{"compound": "pristine Ru(0001) slab", "system": "band of the bend of CH bonded to two C and Ru (mixed with the bend of CH bonded to two C; the 2nd highest in wavenumber of 6 such; one mode per cell) at the reacting site before the step C5H5* + H* → CpH (earlier: CpH dissociates at a bond to H), computational cell 1.0 nm² in area", "method": "rev-vdW-DF2", "remark": "such values missed their lab check in r2SCAN+rVV10", "harmonic wavenumber [1/cm]": 1205}
{"compound": "ordered Hf0.5Zr0.5O2", "space_group": "Cmmm", "system": "Au_i", "method": "DD-RSH-CAM", "remark": "a lower state may be missing; spin-orbit coupling matters here, and is left out; the carriers may be the host's own; less sure for a partly filled d or f shell; a charge may not be stable; this method missed its lab check", "(+4/+3) CTL above the VBM [eV]": 1.32, "(+4/+3) CTL below the CBM [eV]": 5.20}
{"compound": "α-aluminum oxide", "system": "Tc_Al, charge 0, spin 1, about C1 symmetry, nucleus: Tc with 6 O at 2.00 to 2.06 Å, part of the defect and with the most spin", "method": "HSE06 hybrid DFT", "net spin within the atom's Voronoi cell [electrons]": 1.640, "spin-up minus spin-down s occupation in the atom's PAW sphere [electrons]": 0.007, "PAW-sphere p spin population of the atom [electrons]": 0.007, "d-projected spin magnetization within the atom's PAW sphere [electrons]": 1.538, "f component of the site's PAW-sphere spin magnetisation [electrons]": 0.002}
{"compound": "amorphous Ru35Nb65", "system": "melt-quenched, atoms at rest", "method": "LDA + Kubo-Greenwood on PBEsol geometries", "remark": "the same calculation in r2SCAN missed its lab check on glasses; not fully relaxed; a learned potential made the glass", "residual resistivity [μΩ·cm]": 104}
{"compound": "Na solute at the Σ5(210)[001] STGB in bcc Mo", "system": "solute coverage of one atom per 0.89 nm²", "method": "RPBE", "remark": "only its sign in r2SCAN was checked against measurements", "Rice-Wang embrittlement energy per solute atom, signed negative for embrittlers and positive for cohesion enhancers, solute not redistributed after cleavage [eV]": -1.92}
{"compound": "trigonal tellurium", "system": "Fe_i", "method": "HSE06 hybrid DFT", "remark": "a lower state may be missing; a further charge may be stable; this method missed its lab check", "lowest stable defect charge state [e]": 0.00}
{"compound": "monoclinic HfO2", "space_group": "P21/c", "system": "Mg on Hf's site next to Zr on Hf's site, charge -1, spin 1/2, about C1 symmetry, nucleus: O with 2 Hf at 2.16 to 2.23 Å and 1 Mg at 2.17 Å, with the most spin", "method": "PBEsol on HSE06 geometries", "remark": "this charge is never the stable one", "isotropic part of the ¹⁷O hyperfine tensor [MHz]": -21.2, "¹⁷O dipolar hyperfine coupling T (A∥ = a_iso + 2T) [MHz]": -86.0, "¹⁷O nuclear quadrupole coupling e²Qq/h [MHz]": -9.46, "net spin within the atom's Voronoi cell [electrons]": 0.593}
{"compound": "reaction Ru(Me-amd)2(CO)2* → Ru(Me-amd)(CO)2* + Me-amd* on Al-terminated RuAl(100) precovered with 22.3 Ru per nm²", "system": "1.61 nm² cell, Me-amd: N,N'-dimethylacetamidinate", "method": "optB88-vdW//rev-vdW-DF2", "remark": "the same calculation in rev-vdW-DF2 missed its lab check on clean surfaces' barriers; an adsorbed state may be short-lived; the surface itself rearranges; the layer rearranges into a higher form than its reference, and a lower one may exist; the search may have missed a lower arrangement of the layer; no saddle, as the path falls straight to the products; the top lies below the separated reactants or products", "energy barrier of the proposed pathway from the adsorbed reactant [eV]": -0.05}
{"compound": "polar orthorhombic (Pca21) ZrO2 with Tb on 18.8% of the cation sites and compensating vacancies on 4.69% of the O sites", "system": "stress-free, one quasi-random Zr26Tb6O61 cell, single domain, axis 1 the long one and 3 along the polarization as counted from fluorite", "method": "HSE06 hybrid DFT", "remark": "not checked against measurements; the polar phase is strongly distorted; a more distorted form of the stress-free polar phase is lower", "e33 [C/m2]": -0.10, "e31 [C/m2]": 0.02, "e32 [C/m2]": -0.35, "e15 [C/m2]": 0.13, "e24 [C/m2]": 0.71}
{"compound": "alpha-cristobalite SiO2 (101) surface carrying 4.9 × 10¹⁴ single silanols/cm²", "system": "band of the Si-O stretch of OH bonded to Si (mixed with the motion of the slab's own bonds; 4 modes per cell) at the reacting site after the step B-O-H* + HfCl4 → B-O-HfCl3* + HCl (earlier: BCl3 binds at O-H and loses Cl as HCl, then H2O replaces the grafted group's Cl with OH, releasing HCl (twice)), computational cell 1.6 nm² in area", "method": "GGA-PBEsol", "remark": "such values missed their lab check in r2SCAN+rVV10; the product may have lower forms", "mean harmonic wavenumber weighted by IR intensity [1/cm]": 947}
{"compound": "diffusion of the pair of substitutional Cu and a vacancy on Si sites along the (011) twin boundary in MnP-type NiSi", "method": "GGA-PBEsol", "remark": "not checked against measurements", "diffusion barrier along [01-1] [eV]": 1.39}
{"compound": "aqueous Si-N bond cleavage of Si(NH2)2-NH in the Si(NH2)2NH(SiH2NH) ring (silicon nitride cluster model) by HF with H3O⁺", "system": "microsolvated by 3 additional H2O, c(preassociated etchant) = 1 mol/L, associative path", "method": "ωB97M-V/SMD//B3LYP-D4", "remark": "this method missed its lab check; ωB97M-V's Si-N barriers are far below those from measured etch rates", "free energy of activation ΔG_act (25 °C, max. rise from reactants or any prior minimum, even off-path) [kJ/mol]": 15.4, "log10(k_Eyring/s⁻¹) per bond at 25 °C with 1 mol/L pre-associated etchant": 10.1}